Simulation summary

Calculations on a dilute Al solute in Zr3Ti2Ga3 in P63/mcm with r2SCAN meta-GGA (remark: it replaces Ga; with a chemical potential of -1.44 eV for the replaced atom) yield a heat of solution from its element of -0.94 eV.